According to r2SCAN+rVV10, ZnInSnWOx glass (Zn:In:Sn:W = 59:17:12:12) (remark: a learned potential made the glass) has a material density of 6.404 g/cm³, an E of 90.5 GPa, a ⟨CN_cation⟩ of 4.91, an average bond length d_avg of 2.022 angstrom and a formation energy of -1.76 eV/atom. At the r2SCAN+rVV10 level, amorphous Hf0.77La0.15Zr0.08O1.925 (remark: a learned potential made the glass) shows a material density of 8.496 g/cm³, an E of 130 GPa, a ⟨CN_cation⟩ of 6.49, an average bond length d_avg of 2.175 angstrom and a formation energy of -3.75 eV/atom. According to r2SCAN+rVV10, amorphous Zn0.38Al0.32B0.3O1.31 (remark: a learned potential made the glass) has a material density of 3.603 g/cm³, an E of 86.0 GPa, a ⟨CN_cation⟩ of 3.99, an average bond length d_avg of 1.772 angstrom and a formation energy of -2.45 eV/atom. According to r2SCAN+rVV10, amorphous Si0.62B0.38O1.81 (remark: a learned potential made the glass) has a material density of 2.091 g/cm³, an E of 46.2 GPa, a ⟨CN_cation⟩ of 3.61, an average bond length d_avg of 1.539 angstrom and a formation energy of -2.82 eV/atom.